| crystal | system | theory | result |
|---|---|---|---|
| gas-phase protolysis Pt(CH3)3Cp + HI → Pt(CH3)3I + CpH | - | ωB97X-D3(BJ) | length of the reacting Pt–C bond in the first reactant 2.32 Å; Mayer's bond order for the reacting platinum-carbon bond in the first-listed reactant 1.37; Pt partial charge in the first reactant (Hirshfeld scheme) 0.49 e; H–I interatomic distance for the bond undergoing reaction in the second reactant 1.61 Å; MBO of the reacting H–I bond in reactant 2 0.99 |
| an intermediate of the gas-phase protolysis Pt(CH3)2(cod) + PH3 → Pt(CH3)(PH2)(cod) + CH4 | singlet, whose only reacting bonds are the old Pt-C and the new Pt-P; cod: 1,5-cyclooctadiene | ωB97X-D3(BJ) | r_Pt–C (bond cleaved in the reaction) 2.15 Å; Mayer bond order for the platinum–carbon bond that undergoes cleavage in the reaction 0.81; r_H–P (bond cleaved in the reaction) 2.66 Å; Mayer bond order for the hydrogen–phosphorus bond that undergoes cleavage in the reaction 0.05; separation of the platinum and phosphorus atoms between which the reaction forms a bond 2.43 Å; Pt–P Mayer BO (bond made in the reaction) 0.82 |